| Crystal | Case | Method | Remark | Proportion of the band due to the named motion [%] |
|---|---|---|---|---|
| amorphous SiO2 with a surface OH density of 4.1 nm⁻² | band of the bend of OH bonded to Si (mixed with the Si-O stretch of OH bonded to Si; motion of the slab's own bonds; the lower in wavenumber of 2 such; 2 modes per cell) at the reacting site after the step O-H* + O-Ru(C5H5)* → (O)2Ru* + CpH (earlier: RuCp2 binds at O-H and loses Cp as CpH), 1.5 nm² surface cell | r²SCAN+rVV10 | one small patch, and a learned potential made the glass; the product may have lower forms | 66 |